crystal, symmetry, theory, remark, result
Mg₂CdZnSe₄, "P4̄m2, tetragonal", PBEsol, -, directionally averaged hole effective mass (harmonic mean) 0.347 m0; VRH shear modulus G 17.18 GPa; Hill Young's modulus E_H 46.45 GPa; elastic tensor component C11 81.39 GPa; elastic tensor component C12 29.74 GPa
P₈SeS₃, "Cm, monoclinic", vdW-DF3-opt2, -, directionally averaged hole effective mass (harmonic mean) 0.267 m0; mixing energy relative to P₂Se and P₂S in the P21/m structure 0.140 meV/atom
NaAg₂BiBr₄Cl₂, "P1, triclinic", PBEsol, doubtful, directionally averaged hole effective mass (harmonic mean) 1.029 m0
In₂GaAl₃Sb₆, "P4̄m2, tetragonal", PBEsol, -, directionally averaged hole effective mass (harmonic mean) 0.084 m0; VRH shear modulus G 26.13 GPa; Hill Young's modulus E_H 66.70 GPa; elastic tensor component C11 89.84 GPa; elastic tensor component C12 21.98 GPa
Ti₂CN₄, "P3̄m1, trigonal", PBEsol, -, directionally averaged hole effective mass (harmonic mean) 0.989 m0; VRH shear modulus G 27.73 GPa; Hill Young's modulus E_H 79.23 GPa; elastic tensor component C11 218.8 GPa; elastic tensor component C12 165.4 GPa
BaCa3Se4, P4/mmm, AM05, -, directionally averaged hole effective mass (harmonic mean) 0.388 m0; VRH shear modulus G 28.87 GPa; Hill Young's modulus E_H 71.62 GPa; elastic tensor component C11 81.30 GPa; elastic tensor component C12 40.23 GPa
AlGa₃Se₄, "C2, monoclinic", r2SCAN+D4, doubtful, directionally averaged hole effective mass (harmonic mean) 0.626 m0
Zn₂Ge₂PAs₃, "C2, monoclinic", r²SCAN, -, directionally averaged hole effective mass (harmonic mean) 0.137 m0; highest zone-center phonon frequency of the computed cell 359.0 cm⁻¹
Cs₂Ag₂ThS₄, "C2/m, monoclinic", r²SCAN, doubtful, directionally averaged hole effective mass (harmonic mean) 1.036 m0
K₆Cu₂IBr₃, "C2, monoclinic", rev-vdW-DF2, doubtful, directionally averaged hole effective mass (harmonic mean) 4.753 m0
MgZn₄S₅, "I4̄, tetragonal", mTASK, -, directionally averaged hole effective mass (harmonic mean) 0.524 m0
CdZn₃Se₃Te, "Cm, monoclinic", LDA, doubtful: the gap is so narrow that the bands may be inverted, directionally averaged hole effective mass (harmonic mean) 0.165 m0
Ga₅Al₃P₈, "R3m, rhombohedral", r2SCAN+rVV10, -, directionally averaged hole effective mass (harmonic mean) 0.326 m0
BeCdGeTe₄, "I4̄, tetragonal", r²SCAN, -, directionally averaged hole effective mass (harmonic mean) 0.244 m0
KIn2F7, Cmmm, MS-PBEl, doubtful, directionally averaged hole effective mass (harmonic mean) 4.437 m0
RaS₂, "C2/c, monoclinic", PBEsol, doubtful, directionally averaged hole effective mass (harmonic mean) 1.537 m0